DFT results

Q: What does PET-MAD corrected by r²SCAN, by classical dynamics give for Cu3N2S3Zr2 (R3m, rhombohedral) (element: Cu, temperature: 600, vacancies: 4) (remark: from a line fitted to a curved Arrhenius plot)?
A: The Cu diffusion activation energy E_a (4% of Cu sites vacant, MD with a DFT-corrected MLIP) is 0.46 eV.